Computed values

second intermediate in the aqueous cleavage of the Ge-O bond of Ge(OH)-OGeOH (a cluster model of GeO) by H$_2$O$_2$ (keeping its O-O bond), 3 further explicit waters, etchant at 1 mol/L, associative path; at this point: adduct | ωB97M-V/SMD//B3LYP-D4 | Ge-O Wiberg bond order (bond to the leaving group): 0.43 | intrinsic atomic orbital charge on the central Ge: 0.85 e | intrinsic atomic orbital charge on the leaving O: -0.76 e